Q: What does HSE06 hybrid DFT give for NaGaTe₂ (I4/mcm)?
A: The computed band gap is 0.93 eV.

Task: estimate the GW (G₀W₀@r²SCAN) result for Be$_{4}$BPS$_{4}$ (R3m) (start: r²SCAN).
Answer: computed band gap 3.87 eV